At the r2SCAN+rVV10 level, tetragonal ZnPtC4N4 [P4_2/mcm] shows a volume of 18.9 Å³/atom. At the SCAN+rVV10 level, rhombohedral CdK2Cs2P2 [R-3m] shows an electron effective mass of 0.31 m_e. At the SevenNet-l3i5 (machine-learned potential) level, monoclinic Cd4Mg2TeSSe4 [C2/m] (remark: without LO-TO splitting) shows a highest zone-center phonon of 232 cm-1. According to rVV10, orthorhombic LaIBr2 [Cmc2_1] (+1% axial strain in the [100] direction) (remark: without LO-TO splitting) has a highest zone-center phonon of 156 cm-1.